Computed values

[PBEsol ΔSCF on r2SCAN+rVV10 geometries] hydroxylated α-Al2O3(0001) surface with 15.3 bridging OH groups per nm², Al atom (bonded to H and 2 C, and to O of the surface) of intact adsorbed AlHMe2, surface coverage 0.73 nm⁻² (remark: its lab check passed, but had no case like this; its calibration, in a metal, may not carry over): Al 2p3/2 core ionization energy (relative to the vacuum level of the surface with no adsorbate, calibrated using one experimental peak) = 77.01 eV